Calculated properties

Formula & Space group & Functional & Remark & Formation energy [eV/atom] \\
\hline
PdN6H12O4 & C2/m, No. 12 & rev-vdW-DF2 & doubtful: the cells may be in different spin or electronic states, so their differences needn't come from the stated change & -0.36 \\
Sc2YAl3O9 & Cmmm, No. 65 & PBE & - & -2.98 \\